First-principles data

reaction dmbd* → CH3C(CH)C(CH2)CH3* + H* on Al/Ru-terminated RuAl(110), dmbd: 2,3-dimethylbutadiene
functional: optB88-vdW//rev-vdW-DF2
remark: not checked against measurements
reaction energy (each species adsorbed separately): 0.09 eV

elementary step Si2H6(ads) + Br(ads) → SiH3SiH2(ads) + HBr(ads) on Si-terminated Mo3Si(110) at a precoverage of 7.4 Br nm⁻², 1.35 nm² of surface per periodic cell
functional: rev-vdW-DF2
remark: not checked against measurements; the layer rearranges into a higher form than its reference, and a lower one may exist; an adsorbed state may be short-lived
reaction energy (each species adsorbed separately): 0.27 eV

CH3CH2I* → CH2CH2I* + H* on Ru(0001) already carrying 2.0 × 10¹⁴ CH2CHCHCH2/cm², 1.02 nm² of surface per periodic cell
functional: RPBE//rev-vdW-DF2
remark: not checked against measurements; an adsorbed state may be short-lived
reaction energy (each species adsorbed separately): 0.46 eV

carbon-depositing step CC(O)CHCO* → OCCHCO* + C* on the (100) face of rhodium
functional: rev-vdW-DF2
remark: not checked against measurements
reaction energy (each species adsorbed separately): -0.56 eV

amorphous InGaZnO4, reaction In-O + HBr → In-Br + H-O of one molecule with one In-O bond, at one 2.2 Å bond picked as typical, with the attacked In bonded to 5 O, and the leaving O to 2 Zn and 2 In at angles of 103°, 104° and 105° to the bond
functional: rev-vdW-DF2 on r2SCAN+rVV10 geometries
remark: the same calculation in r2SCAN+rVV10 missed its lab check on reaction energies; a learned potential made the glass; other bonds change too; the search is unsure in glasses with a metal; the molecule falls apart with no barrier
reaction energy (from the free gas and the empty glass, negative if favourable): 1.61 eV

the reaction Ir(cyclo[C(CH2CH2)CHCHCHCH])(chd)* → Ir(chd)* + cyclo[C(CH2CH2)CHCHCHCH]* on Ir(100), chd: 1,3-cyclohexadiene
functional: optB88-vdW//rev-vdW-DF2
remark: this method puts whole depositions too far uphill; an adsorbate's ring lies on the surface, and has nearly left its metal
reaction energy (each species adsorbed separately): -0.52 eV

reaction EtCpH* → (EtCp)* + H* on Al-terminated NiAl(100), EtCpH: 1-ethylcyclopentadiene
functional: rev-vdW-DF2
remark: not checked against measurements
reaction energy (each species adsorbed separately): -0.22 eV

ligand loss from adsorbed Al(N(CH3)2)3Cl to adsorbed Al(N(CH3)2)2Cl plus adsorbed N(CH3)2 on D0₂₃ ZrAl3(110) with Al termination
functional: RPBE//rev-vdW-DF2
remark: this method puts whole depositions too far uphill
reaction energy (each species adsorbed separately): -1.41 eV

the reaction SiH3CH3* → CH3* + SiH3* on Si-terminated MnP-type RhSi(011) (axes b < a < c) precovered with 20.2 Rh per nm², 1.58 nm² cell
functional: RPBE//rev-vdW-DF2
remark: not checked against measurements; it may split as it lands
reaction energy (each species adsorbed separately): -1.42 eV

bond-breaking step that turns adsorbed CH3N(CH3)CHCH into adsorbed CH3N(CH2)CHCH plus hydrogen adatom on Co/Si-terminated CoSi2(110)
functional: r2SCAN+rVV10//rev-vdW-DF2
remark: not checked against measurements
reaction energy (each species adsorbed separately): -0.05 eV

the reaction SiF2CH3* → CH3* + SiF2* on Si-terminated HfSi(210) (axes b < c < a)
functional: r2SCAN+rVV10//rev-vdW-DF2
remark: not checked against measurements
reaction energy (each species adsorbed separately): 0.81 eV

the reaction CO2* → CO* + O* on Hf/N-terminated HfN(100)
functional: RPBE//rev-vdW-DF2
remark: not checked against measurements
reaction energy (each species adsorbed separately): -0.23 eV

the reaction HCOOH* + Br* → HCOO* + HBr* on Mo(111)
functional: optB88-vdW//rev-vdW-DF2
remark: not checked against measurements
reaction energy (each species adsorbed separately): 1.41 eV

surface reaction PFO_ads → PO_ads + F_ads on single-crystal Pt(111)
functional: optB88-vdW//rev-vdW-DF2
remark: not checked against measurements
reaction energy (each species adsorbed separately): 0.82 eV

reaction Ni(tmeda)(C2H5)Cl* → Ni(tmeda)Cl* + C2H5* on Ni(111), tmeda: tetramethylethylenediamine
functional: optB88-vdW//rev-vdW-DF2
remark: this method puts whole depositions too far uphill
reaction energy (each species adsorbed separately): -0.69 eV

amorphous SiO2 surface bearing 4.1 OH groups per nm², reaction O-H* + O-TiI3* → (O)2TiI2* + HI (later ligand exchange; following O-H* + TiI4 → O-TiI3* + HI; the grafted Ti is bonded to one O and one OH of the surface), cell cross-section 1.45 nm² parallel to the surface
functional: RPBE//r2SCAN+rVV10
remark: not checked against measurements; one patch of a glass that a learned potential made
reaction energy (to the separated products): -0.25 eV
reaction energy (to the adsorbed products, before desorption): -0.09 eV
desorption energy of the gaseous product: -0.15 eV

elementary step Si2H6(ads) + Cl(ads) → SiH3SiH2(ads) + HCl(ads) on NiSi(010) (Ni/Si termination, axes b < a < c)
functional: optB88-vdW//rev-vdW-DF2
remark: not checked against measurements; an adsorbate has partly split
reaction energy (each species adsorbed separately): 1.02 eV

loss of one H atom from adsorbed CH3NH to the surface, forming CH3N* and H*, on Al-terminated Ni2Al3(10-11)
functional: optB88-vdW//rev-vdW-DF2
remark: not checked against measurements
reaction energy (each species adsorbed separately): -0.11 eV

hydroxylated monoclinic HfO2(001), with 7.6 bridging OH per nm², reaction O-H* + (O)2Zr(NMe2)2* → (O)3Zr(NMe2)* + HNMe2 (later ligand exchange; following O-H* + Zr(NMe2)4 → O-Zr(NMe2)3* + HNMe2 and then O-H* + O-Zr(NMe2)3* → (O)2Zr(NMe2)2* + HNMe2; the grafted Zr is bonded to three O of the surface), calculated in a cell of 1.06 square nanometers
functional: rev-vdW-DF2//r2SCAN+rVV10
remark: not checked against measurements; may be largely strain
reaction energy (to the separated products): 0.59 eV
reaction energy (to the adsorbed products, before desorption): -0.49 eV
desorption energy of the gaseous product: 1.08 eV

reaction TaCp2* + H* → Ta(Cp)* + CpH* on N-terminated ε-TaN(10-11)
functional: optB88-vdW//rev-vdW-DF2
remark: this method puts whole depositions too far uphill
reaction energy (each species adsorbed separately): 0.41 eV

amorphous Ta2O5 surface bearing 4.7 OH groups per nm², reaction O-H* + O-AlMe(OiPr)* → (O)2Al(OiPr)* + CH4 (later ligand exchange; following O-H* + AlMe2(OiPr) → O-AlMe(OiPr)* + CH4; the grafted Al is bonded to one O and one OH of the surface), cell cross-section 1.27 nm² parallel to the surface
functional: RPBE//r2SCAN+rVV10
remark: not checked against measurements; may be largely strain; one patch of a glass that a learned potential made
reaction energy (to the separated products): -0.64 eV
reaction energy (to the adsorbed products, before desorption): -0.60 eV
desorption energy of the gaseous product: -0.04 eV

bare monoclinic ZrO2(-111), reaction SiCl3* → SiCl2* + Cl* (further dissociation; following Si2Cl6 → SiCl3* + SiCl3*; the grafted Si is bonded to one O of the surface; SiCl3 = trichlorosilyl), cell cross-section 1.33 nm² parallel to the surface
functional: RPBE//r2SCAN+rVV10
remark: not checked against measurements
reaction energy: 0.30 eV
reaction energy (to the product, at the best site found): 0.08 eV

Ge(100)-(2×1), with one H on each dimer atom, etch step (*Ge)2GeCl2 → the surface without it + GeCl2(g) (GeCl2 leaving; once the site has reacted with 1 HCl), 1.28 nm² cell
functional: HSE06-D3(BJ)//r2SCAN+rVV10 with a ωB97M-V cluster correction
remark: r2SCAN+rVV10 missed its lab check on desorption
reaction energy (to the separated products): 2.89 eV
desorption energy of the gaseous product: 0.73 eV